Computed values

crystal & system & functional & remark & result \\
\hline
amorphous In-Ga-Zn oxide (In:Ga:Zn = 3:2:1) & O atom (bonded to 2 In and 1 Ga at 1.85 to 2.28 Å), defect-free, quenched sample 6 & r2SCAN with semicore states & such values missed their lab check; a learned potential made the glass & nuclear quadrupole coupling constant C_Q of ¹⁷O 5.15 MHz \\
elementary step TiBr$_{4}$(ads) + H(ads) → TiBr$_{3}$(ads) + HBr(ads) on C54-TiSi$_{2}$(111) (Si termination) precovered with 17.6 H nm⁻² & periodic surface cell of 1.36 square nanometres & RPBE//rev-vdW-DF2 & the surface itself rearranges; an adsorbed state may be short-lived; the layer has a lower arrangement that the search missed; the barrier may be too high, as the path starts above the reactants' lowest state; the layer rearranges into a higher form than its reference, and a lower one may exist; the search may have missed a lower arrangement of the layer; may include a further rebuilding of the surface; the path's real top is probably higher; only an estimate, as no saddle converged & activation energy relative to the separately adsorbed reactants 2.68 eV \\